Simulation summary

Ba3SeS2 (space group P-3m1)
functional: r2SCAN+rVV10
root-mean-square displacement of Ba along one axis at 298 K: 0.101 Å
root-mean-square displacement of Se along one axis at 298 K: 0.105 Å
root-mean-square displacement of S along one axis at 298 K: 0.107 Å

L21 ScNi2Sn
functional: r2SCAN meta-GGA
root-mean-square displacement of Sc along one axis at 298 K: 0.075 Å
root-mean-square displacement of Ni along one axis at 298 K: 0.106 Å
root-mean-square displacement of Sn along one axis at 298 K: 0.075 Å